According to transition-state theory on r2SCAN+rVV10 (no better than guessing on published processes), the initial uptake of bis(cyclopentadienyl)dimethylhafnium after the inhibitor acetylacetone (enol) (100 Pa; a layer with a one-molecule gap in each cell wherever it stays) on bare W(110) versus amorphous Si3N4 with 4.3 NH2 and 4.3 NH per nm² (precursor at 10 Pa) (remark: this method missed its lab check on sticking probabilities; first steps on ideal surfaces, not a film's selectivity; one patch of a glass that a learned potential made; the limits are for a further step that takes 1 s or no time; the slab has a lower form; this approach missed its lab check on selectivity; uptake on W(110) is rough) has a lower limit of log10 of the uptake rate on W(110) over that on Si3N4 (250 °C) of -2.3, a lower limit of log10 of the uptake rate on W(110) over that on Si3N4 (350 °C) of -4.1, a upper limit of log10 of the uptake rate on W(110) over that on Si3N4 (250 °C) of 7.9 and a upper limit of log10 of the uptake rate on W(110) over that on Si3N4 (350 °C) of 7.7.